First-principles data

α-PbO$_{2}$-type (TiO$_{2}$)_16 cell with 1 × Mg_Ti and 1 × V_O, energetically preferred among sampled configurations, mechanically free / HSE06 on r2SCAN+rVV10 geometries (remark: the same calculation in r2SCAN+rVV10 missed its lab check; these methods wrongly put other TiO2 phases below rutile; the α-PbO2-type cell's phonons weren't tested) / energy relative to rutile 21.9 meV per formula unit
anatase-type TiO$_{2}$ with Sn occupying 7 of the Ti sites in 8 formula units, one quasi-random structure, cell and atomic positions fully optimized / GGA-PBEsol (remark: the same calculation in r2SCAN+rVV10 missed its lab check; these methods wrongly put other TiO2 phases below rutile) / energy relative to rutile 176.4 meV per formula unit
anatase-type TiO$_{2}$ with Ge occupying 3 of the Ti sites in 8 formula units, one quasi-random structure, cell and atomic positions fully optimized / r2SCAN+rVV10 (remark: this method missed its lab check; these methods wrongly put other TiO2 phases below rutile) / energy relative to rutile 82.0 meV per formula unit
Ga-substituted anatase TiO$_{2}$ with 4 Ga on the Ti sublattice and 2 vacancies on the O sublattice per 8 f.u., energetically preferred among sampled configurations, mechanically free / DFT-LDA (remark: the same calculation in r2SCAN+rVV10 missed its lab check; the rutile cell is probably only metastable; the anatase cell is probably only metastable; the anatase cell is partly reconstructed; these methods wrongly put other TiO2 phases below rutile) / energy relative to rutile -201.5 meV per formula unit
α-PbO$_{2}$-type TiO$_{2}$ with 1 In and 1 Sb both substituting for Ti per 8 formula units, energetically preferred among sampled configurations, mechanically free / HSE06 on r2SCAN+rVV10 geometries (remark: the same calculation in r2SCAN+rVV10 missed its lab check; these methods wrongly put other TiO2 phases below rutile; the α-PbO2-type cell's phonons weren't tested) / energy relative to rutile -15.3 meV per formula unit
TiO$_{2}$:Zn,F (α-PbO$_{2}$ structure, 1 Zn_Ti and 2 F_O per cell of 8 f.u.), energetically preferred among sampled configurations, mechanically free / HSE06 on r2SCAN+rVV10 geometries (remark: the same calculation in r2SCAN+rVV10 missed its lab check; these methods wrongly put other TiO2 phases below rutile; the α-PbO2-type cell's phonons weren't tested) / energy relative to rutile 18.7 meV per formula unit
anatase TiO$_{2}$ co-doped with 1 Zn substituting for Ti and 2 interstitial H per 8 formula units, energetically preferred among sampled configurations, mechanically free / HSE06 on r2SCAN+rVV10 geometries (remark: the same calculation in r2SCAN+rVV10 missed its lab check; these methods wrongly put other TiO2 phases below rutile) / energy relative to rutile -32.8 meV per formula unit
TiO$_{2}$:Sr,F (α-PbO$_{2}$ structure, 1 Sr_Ti and 2 F_O per cell of 16 f.u.), energetically preferred among sampled configurations, mechanically free / DFT-LDA (remark: the same calculation in r2SCAN+rVV10 missed its lab check; the rutile cell can't hold a distortion that may lower it; the α-PbO2-type cell is partly reconstructed; these methods wrongly put other TiO2 phases below rutile; the α-PbO2-type cell's phonons weren't tested) / energy relative to rutile -49.6 meV per formula unit
brookite-type TiO$_{2}$ with 2 Sc on the Ti sublattice and 1 vacancy on the O sublattice per 16 formula units, energetically preferred among sampled configurations, mechanically free / r2SCAN+rVV10 (remark: this method missed its lab check; the rutile cell can't hold a distortion that may lower it; these methods wrongly put other TiO2 phases below rutile; the brookite cell's phonons weren't tested) / energy relative to rutile -16.3 meV per formula unit
α-PbO2-type TiO2 with 2 Ca for Ti and 2 O vacancies in 8 formula units, energetically preferred among sampled configurations, mechanically free / r2SCAN+rVV10 (remark: this method missed its lab check; the rutile cell is probably only metastable; the rutile cell is partly reconstructed; the α-PbO2-type cell is probably only metastable; the α-PbO2-type cell is partly reconstructed; these methods wrongly put other TiO2 phases below rutile; the α-PbO2-type cell's phonons weren't tested) / energy relative to rutile -123.3 meV per formula unit
TiO$_{2}$:In,Cl (α-PbO$_{2}$ structure, 1 In_Ti and 1 Cl_O per cell of 8 f.u.), energetically preferred among sampled configurations, mechanically free / GGA-PBEsol (remark: the same calculation in r2SCAN+rVV10 missed its lab check; these methods wrongly put other TiO2 phases below rutile; the α-PbO2-type cell's phonons weren't tested) / energy relative to rutile 25.8 meV per formula unit
α-PbO$_{2}$-type TiO$_{2}$ with 2 Ga and 1 W both substituting for Ti per 8 formula units, energetically preferred among sampled configurations, mechanically free / HSE06 on r2SCAN+rVV10 geometries (remark: the same calculation in r2SCAN+rVV10 missed its lab check; these methods wrongly put other TiO2 phases below rutile; the α-PbO2-type cell's phonons weren't tested) / energy relative to rutile -17.6 meV per formula unit